When Be on C's site next to Sn on C's site in C [Fd-3m] (charge +1, spin 1/2, about Cs symmetry, nucleus: C with 3 C at 1.52 to 1.56 Å, 1 Be at 1.70 Å and 1 Sn at 2.25 Å, 3.11 Å from the atom with the most spin, mean of 2 alike) is calculated with HSE06 hybrid DFT, the isotropic ¹³C hyperfine coupling constant is 23.1 MHz, the dipolar part of the ¹³C hyperfine interaction, (A∥ − A_iso)/2 is 9.91 MHz, the spin density integrated over the atom's Voronoi cell is 0.076 electrons, the net s-electron spin within the atom's projector augmented-wave sphere is 0.005 electrons and the p-projected spin magnetization within the atom's PAW sphere is 0.053 electrons.
We ran r2SCAN on HSE06 geometries on a pair made of a carbon antisite on the silicon site and nitrogen on the carbon site in zinc-blende SiC (3C polytype, charge 0, spin 1/2, about C3v symmetry, nucleus: C with 1 C at 1.56 Å and 3 Si at 1.91 to 1.94 Å, 1.56 Å from the atom with the most spin, mean of 3 alike) (remark: in a test radical the isotropic part was over 25% off the all-electron value) and found that its isotropic ¹³C hyperfine coupling constant is -12.0 MHz and its dipolar part of the ¹³C hyperfine interaction, (A∥ − A_iso)/2 is 0.65 MHz.